At the LAK on r2SCAN geometries level, an In atom (neighbours O at 2.05, 2.15, 2.16, 2.21 and 2.39 Å; nearest metal Zn at 2.93 Å; 2.14 Å from the defect) at an O vacancy (charge +1; the missing O was bonded to 3 In and 1 Ga; nearest metals In at 2.0 Å, In at 2.1 Å, In at 2.4 Å, Ga at 2.4 Å and Ga at 2.9 Å) in amorphous InGaZnO4 (remark: a learned potential made the glass; this form is never the stable one in HSE06) shows a net s spin on the atom (in its PAW sphere) of 0.010 electrons, a net p spin on the atom (in its PAW sphere) of 0.014 electrons and a net d spin on the atom (in its PAW sphere) of 0.009 electrons.